monoclinic Ga2S3 (space group Cc), Na substituting for Ga (site 2 of 2), 1 in 12 by r2SCAN+D3(BJ)-ATM → ΔE_sub 1.0 eV
rhombohedral CuY₂Mg₃ (space group R-3m, #166), Lu(Y), 1 in 8 by PBEsol → ΔE_sub 0.1 eV